{"formula": "TaMoN", "sg": "No. 129", "case": "(001) slab, slab: large", "xc": "RPBE", "E_ads(H) from RPBE [eV]": -0.28, "RPBE adsorption energy of OH [eV]": -0.868, "energy of adsorption of H minus that of OH using the Hammer–Hansen–Nørskov revised PBE (RPBE) functional [eV]": 0.59}
{"formula": "SnGe3", "sg": "P-4m2", "case": "(112) surface", "xc": "DFT (r2SCAN)", "surface energy per unit area [J/m²]": 0.94}
{"formula": "In8SbAs7", "sg": "F-43m", "xc": "DFT (r2SCAN)", "B0 [GPa]": 55}
{"formula": "Ba3Ir2Ga", "sg": "P21/c", "xc": "DFT (r2SCAN)", "formation energy from the elements [eV per atom]": -0.39}
{"formula": "Sr2Sb2O7", "sg": "Imma", "xc": "G0W0 from r²SCAN (with r²SCAN's spin-orbit coupling added)", "calculated G0W0+SOC direct band gap [eV]": 4.36, "calculated Eg,dir − Eg (G0W0+SOC) [eV]": 0.31}
{"formula": "Ca₂ZnAsN", "sg": "No. 123", "case": "(101) slab", "xc": "r²SCAN+rVV10", "ionisation energy [eV]": 2.99}
{"formula": "InGa₂₆N₂₇", "sg": "No. 225", "xc": "r²SCANh", "mass per unit volume [g/cm³]": 7.54, "formation energy ΔEcp relative to the most competing phases [meV atom⁻¹]": 480}
{"formula": "La₁₂Ni₂₃Rh₃₆Au", "sg": "No. 187", "xc": "DFT (r2SCAN)", "B0 [GPa]": 175}
{"formula": "Ti₄BeN₂", "sg": "No. 63", "xc": "DFT (r2SCAN)", "V/N [A^3/atom]": 11.6}
{"formula": "Cu2CdSnTe4", "sg": "I-42m", "xc": "r²SCAN+rVV10", "B0 [GPa]": 52}
{"formula": "Pm2InTe", "sg": "Cmcm", "xc": "r²SCAN+rVV10", "mass per unit volume [g/cm³]": 7.26, "formation energy ΔEcp relative to the most competing phases [meV atom⁻¹]": -15, "N(EF) [per eV per atom]": 0.49}
{"formula": "Ca₆GeO₈", "sg": "No. 225", "xc": "r²SCAN, at 300 K with vibrations", "phonon-corrected volume V at 300 K from the r2SCAN meta-GGA [A^3/atom]": 14.03}